{"compound": "bare Mo(110) versus amorphous Si3N4 with 4.3 NH2 and 4.3 NH per nm²", "system": "initial uptake of Mo(CO)6 after the inhibitor trimethoxy(phenyl)silane (100 Pa; a layer with a one-molecule gap in each cell wherever it stays), precursor at 10 Pa", "method": "transition-state theory on rev-vdW-DF2//r²SCAN+rVV10 (no better than guessing on published processes)", "remark": "this method missed its lab check on sticking probabilities; first steps on ideal surfaces, not a film's selectivity; one patch of a glass that a learned potential made; the slab has a lower form; this approach missed its lab check on selectivity; uptake on Mo(110) may be too high", "lg of the substrate-to-substrate uptake rate ratio, Mo(110) divided by Si₃N₄, T = 150 °C": 13.2, "lg of the substrate-to-substrate uptake rate ratio, Mo(110) divided by Si₃N₄, T = 250 °C": 11.5, "lg of the substrate-to-substrate uptake rate ratio, Mo(110) divided by Si₃N₄, T = 350 °C": 10.3}